DFT (PBEsol) run on Ti3MoCuNi (I4/mmm) finished: volume = 14.2 A^3/atom
r2SCAN meta-GGA run on Au4Ag3 (I4/mmm) finished: volume = 17.4 A^3/atom
r2SCAN+SOC run on Ta2VN3 (Cm) finished: volume = 10.1 A^3/atom
DFT (PBEsol) run on MgZrRhAl (F-43m) finished: volume = 16.4 A^3/atom
HSE06 hybrid DFT run on SbAl2B2As5 (R3m) finished: volume = 20.4 A^3/atom
DFT-LDA run on Hg3PbS3Te (Pmn21) finished: volume = 26.0 A^3/atom
HSE06 hybrid DFT run on HfZr2CN2 (Imm2) finished: volume = 12.1 A^3/atom
WC run on ScAlN2 (P-4m2) finished: volume = 12.4 A^3/atom